Calculated properties

According to r2SCAN, rutile GeO2 (P42/mnm) with Ta on 4.17% of the Ge sites (1.5×10²¹ cm⁻³) (periodic array of neutral dopants, at the undoped r2SCAN lattice, no spin-orbit coupling) (remark: the same calculation in HSE06 missed its lab check; dopant states pin the Fermi level, so the carrier count is an estimate) has a rigid-band blue shift of the absorption edge of the undoped host at the same electron density of 0.433 eV, a m*_opt (undoped host, rigid bands, same electron concentration) of 0.320 m0 and a bare plasma frequency ωp of the pristine host under rigid-band n-type doping to the same carrier density of 0.841 eV.
At the r2SCAN+rVV10 level, the band of the bend of OH bonded to Ga and Ti (the lower in wavenumber of 2 such; one mode per cell) at the reacting site after the step O-H* + TiCl4 → O-TiCl3* + HCl on a-InGaZnO4 with 6.9 surface OH sites per nm² (slab model with a cell area of 1.2 nm²) (remark: such values missed their lab check in r2SCAN+rVV10; one small patch, and a learned potential made the glass; the product may have lower forms) shows an ω_harm of 604 cm^-1.
According to PBEsol, hexagonal wurtzite Zn0.67Mg0.33O with 2.08% anion-site Se doping (zero stress, single Zn32Mg16O47Se SQS, homogeneous polarization switching via the nonpolar h-BN-like phase) (remark: the same calculation in r2SCAN+rVV10 missed its lab check; real films switch at far lower fields) has a homogeneous-switching coercive field from the path's steepest slope, forward of 13.0 MV/cm and an Ec (intrinsic, max. path slope, backward) of 11.8 MV/cm.
At the LAK + Landauer transport level, NiAl (CsCl-type) Σ7(321)[-111] STGB with P substituted for Ni (solute coverage 3.26 atoms/nm²) (remark: the same calculation in r2SCAN missed its lab check on pure metals' clean boundaries; the solute changed the boundary's structure; may not be converged) shows an increase in resistance-area product over the clean boundary of 0.508 fΩ m², an AR of 1.30 fΩ m², a mean reflection coefficient for electrons of 57.5 % and a conductance per area from the Landauer formula of 0.4430 ×10¹⁵ S/m².
At the r2SCAN on r2SCAN+rVV10 geometries level, Cd_In-substituted γ-InSe (R3m) at an Cd fraction of 3.12% on the In site, 5.3×10²⁰ cm⁻³ (bulk van der Waals crystal, ordered neutral dopants on the site next to 3 Se and 1 In in the layer's lower half along z, lattice fixed at undoped-host r2SCAN+rVV10 values, 3m site, without spin-orbit coupling) (remark: the same calculation in HSE06 missed its lab check; another form is close in energy, and other methods may prefer it) shows a blue shift of the absorption edge of 0.571 eV, an optical effective mass of the valence-band holes of 0.559 m0 and a Drude plasma frequency of 1.14 eV.
At the r2SCAN with half a core hole level, an O atom (neighbours Ga at 1.84 Å (which has 4 O), Ga at 1.86 Å (4 O), In at 2.12 Å (6 O)) in amorphous In-Ga-Zn oxide (In:Ga:Zn = 4:2:3) (defect-free, quenched sample 5, 1 eV broadening, energy scale calibrated to ZnO's measured peak) (remark: not checked against measurements; a learned potential made the glass) shows an O K-edge XAS peak cross-section (1st of 2 peaks) of 0.65 Mb and an O K-edge absorption cross section at the 2nd of 2 peaks of 1.43 Mb.
According to transition-state theory with Eckart tunneling on r2SCAN-D4//ωB97X-D3(BJ), the gas-phase ligand exchange Cu(iPr-amd) + SiH(CH3)3 → CuH + Si(CH3)3(N(C(CH3)(NCH(CH3)2))(CH(CH3)2)) (iPr-amd: N,N'-diisopropylacetamidinate) (remark: not checked against measurements) has a log₁₀ of the rate coefficient in cm³ molecule⁻¹ s⁻¹ at 100 °C in the high-pressure limit of -14.7, a log₁₀ of the rate coefficient in cm³ molecule⁻¹ s⁻¹ at 200 °C in the high-pressure limit of -14.7, a log₁₀ of the rate coefficient in cm³ molecule⁻¹ s⁻¹ at 300 °C in the high-pressure limit of -14.9 and a log₁₀ of the rate coefficient in cm³ molecule⁻¹ s⁻¹ at 400 °C in the high-pressure limit of -15.0.
According to r2SCAN, a Ga atom (neighbours O at 1.82, 1.84, 1.85 and 1.85 Å; nearest metal Ga at 2.94 Å; 2.8 Å from the defect) at interstitial H (charge +1; as a hydroxyl; nearest metals Ga at 2.4 Å, Zn at 2.7 Å, Ga at 2.8 Å, Zn at 2.8 Å and Ga at 3.4 Å) in a-GaZnO (Ga:Zn = 1:1) (remark: such values missed their lab check; a learned potential made the glass) has a NQCC C_Q for Ga-71 of 4.8 MHz and an EFG asymmetry parameter η of 0.36.
At the HSE06-D3(BJ)//r2SCAN+rVV10 level, the reaction O-SnMe(NMe2)2* + H2O → O-SnMe(NMe2)(OH)* + HNMe2 (co-reactant's ligand exchange; following O-H* + SnMe(NMe2)3 → O-SnMe(NMe2)2* + HNMe2; the grafted Sn is bonded to one O and one OH of the surface) on hydroxylated rutile SnO2(110) at terminal and bridging OH coverages of 4.7 and 4.7 per nm² (1.29 nm² simulation cell) (remark: r2SCAN+rVV10 missed its lab check on barriers; a barrierless path may exist; a lower path may exist; no saddle was found; sensitive to the slab's thickness) shows an energy barrier measured from the adsorbed state of 0.25 eV.
At the r2SCAN level, Li migration by the vacancy mechanism in TaN (P-62m) (on Ta's site, paired with a vacancy of Ta, rich limits set by the pure elements or spontaneous vacancies, ignoring other compounds) (remark: this method missed its lab check; may not be converged with the cell's size; a structure wasn't relaxed in its final electronic state; diffusion in real samples may be far faster) shows a Ta-rich activation energy for diffusion via equilibrium vacancies of 7.42 eV and a N-rich activation energy for diffusion via equilibrium vacancies of 4.72 eV.
At the r2SCAN ΔSCF level, the Al-Si pair (Al_Y–Si_Y) in cubic yttrium(III) oxide (charge -1, on the Y site with 6 O at 2.28 Å and the Y site with 6 O at 2.25 to 2.33 Å, atom: Si with 3 O at 1.73 to 1.81 Å, part of the defect) (remark: such values missed their lab check; the frozen core may make Si's shifts 10 to 20% too large) shows a Si 2p XPS chemical shift vs. Si on the Y site (q = +1) of -2.38 eV, an initial-state term of ΔEB(Si 2p) (reference: Si on the Y site, defect charge +1) of -1.87 eV and a final-state component of the Si 2p CLS (vs. Si_Y with q = +1) of -0.51 eV.
At the r2SCAN level, an O vacancy with 2 N replacing 2 neighboring O near the a-SiO2/a-InGaZnO4 interface (model 2) (6.6 angstroms inside the InGaZnO4 (amorphous) from interface 1) (remark: one site in one model; one charge is only metastable; the glass itself may hold the carrier; involves a charge at which two N have bonded as N2 or its anion; the defect moves or rebonds away from this site; includes a wider rearrangement of the stack; an unsure charge correction; the same calculation in HSE06 missed its lab check) shows a (+6/+2) charge transition level above the VBM of amorphous InGaZnO4 of 1.59 eV.
According to r2SCAN ΔSCF on r2SCAN+rVV10 geometries, an N atom (in C11H24N3Zr; bonded to H, 2 C and Zr; donating an H bond to O) of reacted ZrCp(NMe2)3 (turned into C11H24N3Zr (with H from the slab, on O)) on amorphous SiO2 surface with OH at an areal density of 4.1 nm⁻² (adsorbate coverage of 0.69 per nm²) (remark: not checked against measurements; one small patch, and a learned potential made the glass; the surface is metastable, as it has a lower form; other products may be lower) has a core-electron binding-energy shift, N 1s, relative to N bonded to 2 C and Zr in ZrCp(NMe2)3 gas, averaged over 3 such sites of 2.01 eV, an initial-state part of the N 1s shift (relative to N bonded to 2 C and Zr in gaseous ZrCp(NMe2)3, a mean over 3 such atoms) of 1.90 eV and a final-state (screening) part of the N 1s shift (relative to N bonded to 2 C and Zr in gaseous ZrCp(NMe2)3, a mean over 3 such atoms) of 0.11 eV.
At the r2SCAN molecular dynamics level, the recoil ejection of Ir from the surface of clean Ir(111) surface (outermost Ir atom (9 Ir–Ir bonds to the surface) given a recoil energy of 9.783 eV along the outward normal, 0.76 nm² cell, 0 K, single trajectory) shows an attractive force drawing Ir back to the surface after 16.89 fs of 2.63 eV/Å, an attractive force drawing Ir back to the surface after 35.63 fs of 3.04 eV/Å, an attractive force drawing Ir back to the surface after 52.81 fs of 3.44 eV/Å, an attractive force drawing Ir back to the surface after 76.56 fs of 3.65 eV/Å, an attractive force drawing Ir back to the surface after 106.38 fs of 2.64 eV/Å and an attractive force drawing Ir back to the surface after 142.19 fs of 1.60 eV/Å.
According to PBEsol, In diffusion along the Σ7 (21-30)[0001] symmetric tilt grain boundary in hcp Ru (remark: the same calculation in r2SCAN missed its lab check) has an activation energy for diffusion along [0001] (including any defect formation energy) of 3.73 eV.
According to ωB97M-V//r2SCAN+rVV10, SiMe3(NMe2) adsorbed on bare 4H-SiC(11-20) (coverage 0.93 per nm², reacted: split into SiC4H12N (on C and Si) and CH3 (on Si), 1 Si-C bond opened) (remark: the same calculation in r2SCAN+rVV10 missed its lab check; other products may be lower) has an energy of reactive adsorption from the gas phase, negative for exothermic adsorption of -4.52 eV.
According to r2SCAN, Hf on Al's site next to interstitial H in rhombohedral LaAlO3 (R-3c) (charge +1, C1 symmetry, local vibrational mode: the 3rd highest of 4) (remark: may depend on the cell's size and k-points) has a fractional contribution of the defect's hydrogen atom to the kinetic energy of the mode of 0.32, a modal KE fraction (nearby O, maximum of 5 values) of 0.18, a squared amplitude of the normalised mass-weighted eigenvector on a nearby O atom (2nd largest value among 5 such atoms) of 0.12, a modal KE fraction (nearby O, 3rd highest value of 5) of 0.08, a fraction of the mode's kinetic energy on a nearby O atom (4th largest contribution among 5 such atoms) of 0.08 and a fraction of the mode's kinetic energy on a nearby O atom (5th largest contribution among 5 such atoms) of 0.07.
According to transition-state theory on PBEsol, an individual Mn atom on the (110) surface of V (remark: the same calculation in r2SCAN+rVV10 missed its lab check on barriers; functionals disagree on its spin) has a per-path rate constant for hopping in the lowest-barrier direction at 25 °C of 9.6e+08 s⁻¹, a per-path rate constant for hopping in the lowest-barrier direction at 100 °C of 4.6e+09 s⁻¹, a per-path rate constant for hopping in the lowest-barrier direction at 250 °C of 2.8e+10 s⁻¹ and a per-path rate constant for hopping in the lowest-barrier direction at 400 °C of 7.5e+10 s⁻¹.
According to r2SCAN+rVV10, a vertical stack of monolayer SnSe2 (top) and polar monolayer CuBiP2Se6 (bottom) (√3×√3 SnSe2 on the Cu-free side of the 1×1 polar layer, rotated 30°, polar layer strained to match and polarized away from the interface) (remark: not checked against measurements) has a theoretical Eg of 0.9 eV.
At the r2SCAN + one-dimensional multiphonon theory with HSE06 coupling level, the C-Fe pair (C_Si–Fe_i) in diamond cubic elemental silicon (spin magnetic moments of 3 and 2 μB in charge states +1 and 0, respectively, metastable in charge state +1) (remark: the pair isn't bound at some charges; from an extrapolated curve; other routes probably dominate; such values missed their lab check badly, and real capture can be far faster) shows an electron capture cross section by direct multiphonon emission at 300 K for the defect in charge state +1 of 1.3e-19 cm².
According to optB86b-vdW on r2SCAN geometries, vacancy-mediated migration of Zr in hexagonal Ti2AlC (P6_3/mmc, No. 194) (replacing aluminum, with an aluminum-site vacancy as its partner) (remark: the same calculation in r2SCAN missed its lab check; an upper bound) has an Ea for diffusion at constant cv of 0.83 eV.
At the HSE06 level, the N-Si pair (N_O–Si_Hf) in hafnium zirconate (Pc, No. 7) (polar orthorhombic phase, Hf and Zr in alternate (001) planes, charge +2, spin 1/2, on the O site with 2 Hf and 2 Zr at a mean 2.19 Å, about C1 symmetry, nucleus: O with 1 Si at 1.64 Å, 1 Hf at 2.16 Å and 1 Zr at 2.41 Å, 2.54 Å from the atom with the most spin) shows an a_iso(¹⁷O) of -4.79 MHz, an axial component of the ¹⁷O hyperfine tensor, (A∥ − A_iso)/2 of -3.02 MHz, an e²qQ/h for ¹⁷O of -3.92 MHz, an EFG asymmetry parameter η of 0.56, a local spin population from Voronoi analysis of 0.016 electrons and a l = 0 projected spin population in the atom's PAW sphere of 0.001 electrons.
According to DD-PBE0 on r2SCAN geometries, Ir_i in amorphous Hf2Si2O5N2 (q = 0, mean over supercells) (remark: not checked against measurements; a learned potential made the glass) has an activation barrier for moving 10 Å from the ground-state site of 3.21 eV.
According to r2SCAN, monoclinic (P21/c) Hf0.5Zr0.5O2 with La on 9.38% of the cation sites and P on 9.38% of the cation sites (stress-free, one quasi-random Hf13Zr13La3P3O64 cell) (remark: not checked against measurements) has an orientationally averaged ε∞ of 4.44.